Calculated properties

| compound | space group | case | theory | remark | result |
|---|---|---|---|---|---|
| Mg2Cd3Se2Te3 | Imm2 | (100) surface, 8.9 Å film | DFT-HSE06 | - | average distance from each atom to its closest neighbor 2.666 angstrom; separation of the film's two opposite outermost atomic planes 7.748 angstrom; shortest interatomic distance 2.545 angstrom |
| CaPd₄In₂(1 0 0) surface | P4₂/mnm | 11.7 Å film | DFT-r2SCAN | - | average distance from each atom to its closest neighbor 2.676 angstrom; separation of the film's two opposite outermost atomic planes 10.31 angstrom; shortest interatomic distance 2.589 angstrom |
| AgBiSF₂(1 0 0) surface | Cmcm | 3.8 Å film | DFT-HSE06 | - | average distance from each atom to its closest neighbor 2.250 angstrom; separation of the film's two opposite outermost atomic planes 2.954 angstrom; shortest interatomic distance 2.161 angstrom |
| NiWO4 | P2/c | (110) surface, 3.5 Å film | DFT-PBEsol | not the ground state | average distance from each atom to its closest neighbor 1.878 angstrom; separation of the film's two opposite outermost atomic planes 2.325 angstrom; shortest interatomic distance 1.878 angstrom |
| Rh₃BSn(1 0 0) surface | I4/mcm | 5.7 Å film | DFT-r2SCAN | - | average distance from each atom to its closest neighbor 2.118 angstrom; separation of the film's two opposite outermost atomic planes 4.702 angstrom; shortest interatomic distance 1.919 angstrom |
| InGa₂As₂Sb(1 0 0) surface | Imm2 | 6.3 Å film | DFT-r2SCAN | - | average distance from each atom to its closest neighbor 2.515 angstrom; separation of the film's two opposite outermost atomic planes 5.028 angstrom; shortest interatomic distance 2.430 angstrom |
| LaRhNiAl₂(1 0 0) surface | P4/nmm | 4.3 Å film | DFT-r2SCAN | - | average distance from each atom to its closest neighbor 2.461 angstrom; separation of the film's two opposite outermost atomic planes 3.525 angstrom; shortest interatomic distance 2.383 angstrom |
| PtNi₃(101̄0) surface | R3̄m | 4.5 Å film | DFT-r2SCAN | - | average distance from each atom to its closest neighbor 2.420 angstrom; separation of the film's two opposite outermost atomic planes 3.509 angstrom; shortest interatomic distance 2.338 angstrom |
| α-elemental tantalum(0 0 1) surface | - | 8.2 Å film | DFT-r2SCAN | - | average distance from each atom to its closest neighbor 2.766 angstrom; separation of the film's two opposite outermost atomic planes 6.199 angstrom; shortest interatomic distance 2.739 angstrom |
| Ti₂NiAs(0 1 0) surface | P2₁/m | 3.6 Å film | DFT-r2SCAN | - | average distance from each atom to its closest neighbor 2.363 angstrom; separation of the film's two opposite outermost atomic planes 2.354 angstrom; shortest interatomic distance 2.295 angstrom |
| TaTi₄C₅(0 0 1) surface | I4/m | 4.3 Å film | DFT-r2SCAN | - | average distance from each atom to its closest neighbor 2.109 angstrom; separation of the film's two opposite outermost atomic planes 2.213 angstrom; shortest interatomic distance 2.064 angstrom |
| Pu₂Pt₂In(1 0 0) surface | P4/mbm | 3.8 Å film | DFT-PBEsol | not the ground state | average distance from each atom to its closest neighbor 2.651 angstrom; separation of the film's two opposite outermost atomic planes 2.955 angstrom; shortest interatomic distance 2.563 angstrom |
| HgSnSe | P3m1 | (11-20) surface, 8.3 Å film | DFT-HSE06 | - | average distance from each atom to its closest neighbor 2.804 angstrom; separation of the film's two opposite outermost atomic planes 9.297 angstrom; shortest interatomic distance 2.642 angstrom |
| CaScBi2 | R-3m | (10-10) surface, 12.2 Å film | DFT-r2SCAN | - | average distance from each atom to its closest neighbor 2.985 angstrom; separation of the film's two opposite outermost atomic planes 10.96 angstrom; shortest interatomic distance 2.767 angstrom |
| GaAl₃P₂Sb₂(0 1 0) surface | Cm | 10.3 Å film | DFT-HSE06 | - | average distance from each atom to its closest neighbor 2.422 angstrom; separation of the film's two opposite outermost atomic planes 8.992 angstrom; shortest interatomic distance 2.307 angstrom |
| V₅Pd₇(1 0 0) surface | C2/m | 4.1 Å film | DFT-r2SCAN | - | average distance from each atom to its closest neighbor 2.604 angstrom; separation of the film's two opposite outermost atomic planes 2.980 angstrom; shortest interatomic distance 2.573 angstrom |
| Mg₃IrAu₂(1 1 0) surface | P4/mmm | 13.4 Å film | DFT-r2SCAN | - | average distance from each atom to its closest neighbor 2.727 angstrom; separation of the film's two opposite outermost atomic planes 11.27 angstrom; shortest interatomic distance 2.604 angstrom |
| CoPdGe₂Si₂(112̄0) surface | R3m | 7.9 Å film | DFT-r2SCAN | - | average distance from each atom to its closest neighbor 2.370 angstrom; separation of the film's two opposite outermost atomic planes 6.389 angstrom; shortest interatomic distance 2.277 angstrom |
| wurtzite AlP | P63mc | (11-20) surface, 3.9 Å film | DFT-r2SCAN | - | average distance from each atom to its closest neighbor 2.286 angstrom; separation of the film's two opposite outermost atomic planes 2.223 angstrom; shortest interatomic distance 2.286 angstrom |
| vanadium metal(0 0 1) surface | Pm3̄n | 11.2 Å film | DFT-r2SCAN | - | average distance from each atom to its closest neighbor 2.408 angstrom; separation of the film's two opposite outermost atomic planes 9.720 angstrom; shortest interatomic distance 2.220 angstrom |
| TiTa₅(0 0 1) surface | P2₁/m | 16.0 Å film | DFT-r2SCAN | - | average distance from each atom to its closest neighbor 2.743 angstrom; separation of the film's two opposite outermost atomic planes 14.49 angstrom; shortest interatomic distance 2.566 angstrom |
| ZnInSn | F-43m | (110) surface, 4.6 Å film | DFT-r2SCAN | - | average distance from each atom to its closest neighbor 2.812 angstrom; separation of the film's two opposite outermost atomic planes 2.630 angstrom; shortest interatomic distance 2.808 angstrom |
| ordered GaP₀.₄Sb₀.₆(112̄0) surface | R3m | 8.3 Å film | DFT-r2SCAN | - | average distance from each atom to its closest neighbor 2.462 angstrom; separation of the film's two opposite outermost atomic planes 7.235 angstrom; shortest interatomic distance 2.322 angstrom |
| Ta4W5Mo | P4/mmm | (110) surface, 4.5 Å film | DFT-r2SCAN | - | average distance from each atom to its closest neighbor 2.641 angstrom; separation of the film's two opposite outermost atomic planes 2.216 angstrom; shortest interatomic distance 2.557 angstrom |
| ordered CdSe₀.₂Te₀.₈(1 0 0) surface | I4̄m2 | 9.1 Å film | DFT-r2SCAN | - | average distance from each atom to its closest neighbor 2.742 angstrom; separation of the film's two opposite outermost atomic planes 7.558 angstrom; shortest interatomic distance 2.611 angstrom |
| Sn₂MnTe₄(1 0 0) surface | C2/m | 6.8 Å film | DFT-PBEsol | - | average distance from each atom to its closest neighbor 2.804 angstrom; separation of the film's two opposite outermost atomic planes 5.524 angstrom; shortest interatomic distance 2.694 angstrom |
| Zr₂TiRh₃(0 0 1) surface | Immm | 21.9 Å film | DFT-r2SCAN | - | average distance from each atom to its closest neighbor 2.649 angstrom; separation of the film's two opposite outermost atomic planes 19.60 angstrom; shortest interatomic distance 2.568 angstrom |
| CdHg₂SeTe₂(1 0 0) surface | Cmc2₁ | 13.5 Å film | DFT-r2SCAN | - | average distance from each atom to its closest neighbor 2.718 angstrom; separation of the film's two opposite outermost atomic planes 11.68 angstrom; shortest interatomic distance 2.668 angstrom |
| CoNiCuAl | F-43m | (110) surface, 6.0 Å film | DFT-PBEsol | - | average distance from each atom to its closest neighbor 2.395 angstrom; separation of the film's two opposite outermost atomic planes 4.063 angstrom; shortest interatomic distance 2.361 angstrom |
| KPb₂C₂O₆F | P6₃/mmc | two-dimensional structure, 1 layer | HSE06+D3 | - | average distance from each atom to its closest neighbor 1.657 angstrom; vertical distance between the top and bottom atoms 4.620 angstrom; lattice parameter along the a axis 5.257 angstrom |
| RhPt₂B(1 0 0) surface | Pmmn | 4.2 Å film | DFT-r2SCAN | - | average distance from each atom to its closest neighbor 2.044 angstrom; separation of the film's two opposite outermost atomic planes 2.756 angstrom; shortest interatomic distance 1.845 angstrom |
| AgIn | - | slab cut parallel to the (100) plane, about 13 Å thick (on the ordered crystal's own axes), with Sn for the outermost In | DFT-PBEsol | - | average distance from each atom to its closest neighbor 2.789 angstrom; vertical distance between the top and bottom atoms 11.15 angstrom; minimum distance d_min from a substitution site to any atom in the rest of the slab 2.802 angstrom |